Calculated properties

At the rev-vdW-DF2 level, the reaction MoO2(acac)2(g) + CH3CH(CH3)OH(g) → Mo(s) + CH3C(CH3)O(g) + 4 CH3CHO(g) + 2 CO(g) (acac: acetylacetonate) (remark: this method missed its lab check, putting depositions too far uphill) shows an electronic energy of reaction of 6.16 eV, a Δ<sub>r</sub>G at 200 °C, p<sub>i</sub> = 1 bar for every gas of 1.55 eV, a Δ<sub>r</sub>G at 300 °C, p<sub>i</sub> = 1 bar for every gas of 0.69 eV and a Δ<sub>r</sub>G at 400 °C, p<sub>i</sub> = 1 bar for every gas of -0.16 eV.
According to RPBE//rev-vdW-DF2, the reaction Ru(dmbd)(CO)3(g) + 15/2 O2(g) → Ru(s) + 9 CO2(g) + 5 H2(g) (dmbd: 2,3-dimethylbutadiene) (remark: this method missed its lab check, putting depositions too far uphill) has an electronic energy of reaction of -29.44 eV, a Δ<sub>r</sub>G at 200 °C, p<sub>i</sub> = 1 bar for every gas of -32.92 eV, a Δ<sub>r</sub>G at 300 °C, p<sub>i</sub> = 1 bar for every gas of -33.50 eV and a Δ<sub>r</sub>G at 400 °C, p<sub>i</sub> = 1 bar for every gas of -34.09 eV.